Calculated properties

transition-state theory on rev-vdW-DF2//r2SCAN+rVV10 gives Hf(NO3)4 adsorbed on bare Cu(111) (0.88 nm² cell) (remark: this method missed its lab check on desorption; the adsorbed molecule has a nearly broken bond) an Arrhenius activation energy E_a,des for desorption of the intact molecule, T = 250 °C of 0.69 eV, a log10 of the rate coefficient for molecular desorption in s⁻¹ at 150 °C of 10.1, a log10 of the rate coefficient for molecular desorption in s⁻¹ at 250 °C of 11.7 and a log10 of the rate coefficient for molecular desorption in s⁻¹ at 350 °C of 12.8.

ωB97M-V//ωB97X-D3(BJ) gives the gas-phase fragmentation reaction [Te(CF₃)Cl]⁺ → [CF₃]⁺ + TeCl (remark: not checked against measurements) an E_diss at 0 K of 1.92 eV.

PBEsol predicts that the band of the N-H stretch of hydrogen-bonded NH2 bonded to two Si (the higher in wavenumber of 2 such; one mode per cell) at the reacting site before the step N-MoF5* + NH3 → N-MoF4(NH2)* + HF (earlier: MoF6 binds at N-H and loses F as HF; one surface proton had also moved) on β-Si₃N₄(0001) functionalized with NH₂ at 6.0/nm² and NH at 6.0/nm² (1.5 nm² cell) (remark: not checked against measurements) has a surface-normal component of the infrared intensity per cell of 180 km/mol.

r2SCAN+rVV10 gives an O atom (bonded to H and C, and to Hf of the surface; donating an H bond to O) of intact adsorbed MeOH on hydroxylated monoclinic HfO2(-111), with 2.3 terminal OH and 2.3 bridging OH per nm² (coverage 0.76 per nm²) an oxygen–hydrogen bond length of 1.01 Å, an oxygen–carbon bond length of 1.43 Å, an O–Hf bond length to the surface of 2.28 Å, a hydrogen-bond distance from the donated H to the O acceptor of 1.61 Å and a height z (z = 0 at the top heavy atom of the adsorbate-free surface) of 0.4 Å.

ωB97M-V//ωB97X-D3(BJ) predicts that the gas-phase dissociative ionization e⁻ + GaMe(OAc) → Ga(OAc)⁺ + CH3 + 2 e⁻ (remark: not checked against measurements) has a thermochemical threshold at 0 K of 9.99 eV.

r2SCAN+rVV10 gives the added Hf atom (originally bonded to 6 F) carrying 1 acac (the surface has 1 F fewer) on HfF₄(100) carrying one additional HfF₄ formula unit (1.52 nm² cell) a Hf Bader charge of 2.85 e, a combined Bader charge of the ligands of -0.53 e, an outward movement of the Hf atom of 0.39 Å, a length of the shortest bond between Hf and a surface atom of 2.01 Å and a residual coordination number of the Hf atom to the surface of 3.

ωB97M-V/C-PCM//B3LYP-D4 gives aqueous Si–N bond cleavage in Si(NHSiH₃)₃-NH₂ (Si3N4 cluster model) by H2O with the assistance of H₃PO₄ (3 further explicit waters, etchant at 1 mol/L, associative path) (remark: this method missed its lab check) a ΔG(separated reactants → product complex) at 25 °C of -55.8 kJ mol⁻¹.

r2SCAN ΔSCF on r2SCAN+rVV10 geometries predicts that a surface O atom (bonded to 3 Al, and to Al of the adsorbate; 0.2 Å below the adsorbate-free surface's top heavy atom; one of 3 alike) beside intact adsorbed AlMe2(OiPr) on bare α-Al2O3(0001) (coverage 0.73 per nm²) (remark: its lab check passed, but had no case like this; at best metastable, as a reacted form is lower) has a binding energy E_b of the oxygen 1s level with respect to the vacuum level of the surface without adsorbates (calibrated to one measured line) of 536.21 eV, an O 1s chemical shift referenced to the substrate's own O 1s line of 0.87 eV, an initial-state O 1s chemical shift referenced to the substrate signal of 0.59 eV and a final-state contribution to the O 1s core-level shift relative to the substrate peak of 0.28 eV.